DFT results

According to SCAN+rVV10, a neutral B interstitial in NaSr4B3N6 [Im-3m] (28-atom cell) has a computed widest band gap in the vicinity of the Fermi level of 1.204 eV and a computed HOMO-LUMO gap of 0.919 eV.